Computed values

compound & system & functional & remark & result \\
\hline
amorphous In-Ga-Zn oxide (In:Ga:Zn = 1:1:2) & Zn atom (bonded to 4 O; 3.47 Å from the defect) at an O vacancy holding one H (charge +1; as H on metal; the missing O was bonded to 1 In, 1 Ga and 2 Zn; nearest metals Zn at 1.9 Å, Ga at 1.9 Å, In at 2.2 Å, Zn at 2.4 Å and In at 3.4 Å) & r²SCAN & such values missed their lab check; a learned potential made the glass & ⁶⁷Zn quadrupole coupling constant (C_Q) 27.4 MHz; asymmetry parameter η of the electric field gradient tensor 0.32 \\
tetragonal-phase (P4mm) PbZr$_{0.5}$Ti$_{0.5}$O$_3$(001) with SrO-terminated SrNbO$_3$(001) top and bottom contacts shorted together & 17 cation planes thick, ending in (Zr,Ti)O2, ordered alloy, cubic perovskite SrNbO3 strained to fit the film, abrupt single-domain model, planes counted from the interface that the polarization points away from & r2SCAN+rVV10 & not checked against measurements & average atoms-in-molecules (AIM) charge per cation in cation layer 13 2.44 e; average atoms-in-molecules (AIM) charge per cation in cation layer 14 1.38 e; average atoms-in-molecules (AIM) charge per cation in cation layer 15 2.41 e; average atoms-in-molecules (AIM) charge per cation in cation layer 16 1.34 e; average atoms-in-molecules (AIM) charge per cation in cation layer 17 2.36 e \\
a-In-Zn-O (cation ratio In:Zn = 1:2) & In atom (bonded to 5 O and 1 H; to 6 O without the defect; 2.21 Å from the defect) at an O vacancy holding two H (charge +2; as one H on metal and a hydroxyl; the missing O was bonded to 2 In and 2 Zn; nearest metals Zn at 1.9 Å, In at 2.0 Å, In at 2.3 Å, Zn at 3.0 Å and Zn at 3.5 Å) & HSE06 on r2SCAN geometries & such values missed their lab check, which had only other elements; a learned potential made the glass & ¹¹⁵In C_Q 137 MHz \\
3C-SiC & carbon–silicon divacancy, 3C polytype, charge +1, spin 3/2, about C3v symmetry, nucleus: Si with 4 C at 1.85 to 1.89 Å, 1.85 Å from the atom with the most spin, mean of 3 alike & HSE & a state with opposed spins is lower; not HSE06's ground state; the isotropic part lacks core polarization & ²⁹Si HFC A$_{xx}$ (principal value of smallest magnitude) 10.9 MHz; ²⁹Si hyperfine parameter A$_2$ (principal values ordered by magnitude) 10.9 MHz; largest-magnitude principal value of the ²⁹Si hyperfine tensor 11.2 MHz \\